DFT results

crystal, symmetry, system, method, remark, result
gas-phase DEA reaction e⁻ + TiI → Ti + I⁻, -, -, r2SCAN-D4//ωB97X-D3(BJ), not checked against measurements; a ground state's spin is unsure, 0 K thermochemical limit for the reaction 0.74 eV
Al, Fm-3m, "in compression along [110], other stresses relaxed", r2SCAN, "past the peak, where the crystal may have given way; past the first instability in r2SCAN", [001] lateral strain at a longitudinal compressive strain of 25.5% -4.0 %
AlN, -, "phosphorus-on-nitrogen substitution, charge-state-specific ground-state geometry", DD-r2SCAN, not checked against measurements, "V_rel (q = 0) 15.2 Å3; biaxial strain coefficient of the formation energy, (001) plane, tensile strain positive, charge state q = 0 -312 meV/%; ∂E_form/∂ε for [100] uniaxial loading with free lateral relaxation, tensile strain positive, charge 0 -111 meV/%"
electron-induced fragmentation of a free Pt(OAc)2 molecule into Pt(OAc) + OAc⁺ + 2e⁻ with the ion in a rearranged structure, -, -, ωB97M-V//ωB97X-D3(BJ), not checked against measurements, 0 K thermochemical limit for the reaction 12.36 eV
reaction Co(Cp)* + H* → Co* + CpH* on Si-terminated CoSi2(111), -, -, RPBE//rev-vdW-DF2, this method puts whole depositions too far uphill, reaction energy for separately adsorbed reactants and products 1.22 eV
water-induced Si–O bond scission in aqueous Si(OSiH3)2F-OSiH3 (a molecular model of SiO2), -, "3 additional explicit water molecules, pure water, associative mechanism", ωB97M-V/SMD//B3LYP-D4, this method missed its lab check, electronic part (gas phase) of the Gibbs activation barrier at 25 °C 51.3 kJ mol⁻¹; implicit solvation term in ΔG‡ (25 °C) -45.6 kJ mol⁻¹; zero-point component ΔE_ZPE of the Gibbs activation energy at 25 °C 3.2 kJ mol⁻¹; thermal contribution to the activation enthalpy (excluding zero-point energy) at 25 °C -6.8 kJ mol⁻¹; entropy correction (-TΔS) to the Gibbs activation energy at 25 °C 61.8 kJ mol⁻¹
a-Ga2O3, -, "O atom (bonded to 3 Ga; 2.69 Å from the defect) at an O vacancy (charge 0; the missing O was bonded to 3 Ga; nearest metals Ga at 1.6 Å, Ga at 1.6 Å, Ga at 1.9 Å, Ga at 3.4 Å and Ga at 3.5 Å)", LAK on r2SCAN geometries, such values missed their lab check; a learned potential made the glass, ¹⁷O quadrupolar coupling constant C_Q 6.31 MHz
one Nb atom on free-standing monolayer 1H-WS2 with one W vacancy, -, "where it lands, in a periodic sheet of 80 atoms", r2SCAN+rVV10, -, "HOMO energy relative to the vacuum level on the atom's side -5.92 eV; bottom empty electronic level, measured from the vacuum level on the side where the atom sits -5.78 eV"
"(0001) face of α-quartz (SiO2), originally adsorbate-free and capped by Si-O-Si bridges, with 1.4 × 10¹⁴ O atoms/cm² each replaced by 2 Cl", -, "reaction O(surface) + 2 HCl(g) → 2 Cl(surface) + H2O(g), lateral cell area of 1.44 nm²", r2SCAN+rVV10, "not checked against measurements; a rebuilt layer, which a real surface needn't reach", mean reaction energy between zero coverage and this coverage 0.25 eV; average ΔE of reaction over the coverage range from 0.7 per nm² to the present coverage 0.21 eV
an antiparallel bilayer of HfS2 on ZrS2 midway between AbC AcB and AbC BaC stacking, -, "sites lettered from the bottom, anions in capitals, strained to a common lattice", optB86b-vdW, not checked against measurements, potential step ΔV (upper minus lower vacuum) 26.0 mV
a-InGaZnO4 (cooling rate 3 K/ps), -, "O atom (of a hydroxyl; neighbours Zn at 2.07 Å (which has 4 O), In at 2.22 Å (6 O), In at 2.29 Å (6 O); H at 0.975 Å; 0.97 Å from the defect) at interstitial H (charge -1; as a hydroxyl; nearest metals Zn at 2.3 Å, Zn at 2.5 Å, In at 2.6 Å, In at 2.6 Å and Ga at 3.0 Å)", LAK on r2SCAN geometries, "such values missed their lab check; a learned potential made the glass; it may ionize in a larger cell; metals trap two of the electrons, and in HSE06 such forms are almost never as stable as charge +1", ¹⁷O quadrupolar coupling constant C_Q -5.96 MHz; EFG tensor asymmetry 0.32
gas-phase dissociation Ru(acac)(CO)⁻ → Ru(CO)⁻ + acac, -, acac: acetylacetonato, ωB97M-V//ωB97X-D3(BJ), not checked against measurements; a ground state's spin is unsure, dissociation energy D_0 4.01 eV
8-cation-layer brookite TiO2(100) slab in vacuum, -, "pristine surface, indexed using lattice parameters 9.2, 5.4 and 5.1 Å", HSE06 on r2SCAN+rVV10 geometries, not checked against measurements; the k-mesh can miss a band edge, ionization energy averaged over both surfaces 8.81 eV; mean electron affinity of the two faces 4.96 eV; calculated band gap (counting any surface states) 3.85 eV
nitrogen vacancy near the SiO2/GaN(1-100) interface, -, "1.8 Å into the GaN from interface 2, site bonded to 4 Ga", HISS, one site in one model; one charge is only metastable; the defect moves or rebonds away from this site; the same calculation in HSE06 missed its lab check, +1/0 CTL relative to the GaN VBM 4.69 eV; +1/-1 CTL relative to the GaN VBM 4.16 eV
OH-terminated m-HfO2(001) (7.6 bridging OH nm⁻²), -, "surface O atom (bonded to H and 2 Hf, and to Hf of the adsorbate; 0.1 Å above the adsorbate-free surface's top heavy atom) beside the adsorbed product of the step O-H* + Hf(NMe2)4 → O-Hf(NMe2)3* + HNMe2, surface coverage 0.95 nm⁻²", PBEsol ΔSCF on r2SCAN+rVV10 geometries, "its lab check passed, but had no case like this; the product may have lower forms", oxygen 1s ionisation energy referred to the adsorbate-free surface's vacuum level after calibration against a single measured line 537.13 eV; O 1s chemical shift referenced to the substrate's own O 1s line 1.73 eV
wurtzite GaN alloyed with B at 4.17% of the cation sites, -, "(0001) film with εxx = εyy = +1% in the film plane, one Ga46B2N48 SQS supercell, all dipoles reversed together via the layered hexagonal structure", LDA, the same calculation in r2SCAN+rVV10 missed its lab check; real films switch at far lower fields, "forward-switching intrinsic Ec, from the steepest gradient of the energy–polarization path 41.6 MV/cm; intrinsic switching field from the maximum slope of the energy path, backward 41.6 MV/cm"
gas-phase reaction MoO2Br2 + B(OH)(OSiH3)2 → MoO2(OB(OSiH3)2)Br + HBr, -, second reactant: a molecular model of boron's hydroxyl; surface modeled: silica, transition-state theory with Eckart tunneling on ωB97M-V//ωB97X-D3(BJ), "not checked against measurements; another of the model's groups binds in the highest saddle, which may lie too low", log10 of the high-pressure-limit rate constant (cm³ molecule⁻¹ s⁻¹) at 100 °C -23.3; log10 of the high-pressure-limit rate constant (cm³ molecule⁻¹ s⁻¹) at 200 °C -21.8; log10 of the high-pressure-limit rate constant (cm³ molecule⁻¹ s⁻¹) at 300 °C -20.8; log10 of the high-pressure-limit rate constant (cm³ molecule⁻¹ s⁻¹) at 400 °C -20.0
vacant Ge site near the interface between a pseudomorphic Si0.5Ge0.5 layer and its Si(001) substrate, -, "2.1 Å deep in Si0.5Ge0.5 from interface 1, site coordinated by 2 Ge and 2 Si", HSE06, one site in one model; shallow levels aren't counted, "equilibrium trap charge state with the Fermi level at Ev of Si0.5Ge0.5 0.00 e; favored charge state under n-type-limit conditions, EF = EC of Si0.5Ge0.5 -2 e"
the gas-phase ion-pair formation e⁻ + SnCl3(OH) → SnCl3⁺ + OH⁻ + e⁻, -, -, PBE0-D3(BJ)//ωB97X-D3(BJ), not checked against measurements, 0 K thermochemical limit for the reaction 10.56 eV
gaseous InBr, -, name: indium monobromide, ωB97M-V//ωB97X-D3(BJ), not checked against measurements, IE_v 9.21 eV; adiabatic ionization potential 9.21 eV; vertical first electron affinity 0.41 eV; AEA 0.54 eV; vertical detachment energy (VDE) of the anion 0.60 eV
Re(0001) with 1.0 F per nm² on its terrace, -, "etch step *ReF + *F → ReF2(g) (the Re is an adatom, and takes F from the terrace), 1.05 nm² cell", r2SCAN+rVV10, -, Bader charge of the reacting F atom at the transition state -0.70 e
bare Mo(110), -, "(1-ethyl-1,4-cyclohexadiene)(ethylbenzene)ruthenium adsorbed, 1.12 nm² cell", r2SCAN+rVV10, crowded by its periodic images; the adsorbed molecule has a nearly broken bond, "shortest adsorbate–surface Ru–Mo distance (Ru of the adsorbate, Mo of the surface) 2.43 Å; shortest adsorbate–surface C–Mo distance (C of the adsorbate, Mo of the surface) 2.17 Å; Δd_max(Ru–C)/d0 upon adsorption 137 %; adsorbate net charge from Bader analysis -1.72 e"
gaseous Nb(NEt2)3, -, name: tris(diethylamido)niobium, ωB97M-V//ωB97X-D3(BJ), -, multiplicity of the most stable spin state 3
(111)-oriented bixbyite Y2O3 with a clean surface, -, "reaction Y* + MoF6(g) → [1 Mo in Y's place, with 3 F adsorbed]* + YF3(g) at a top Y atom (originally bonded to 5 O), lateral cell area of 1.94 nm²", ωB97M-V//r2SCAN+rVV10, not checked against measurements, conversion energy ΔE_conv -5.75 eV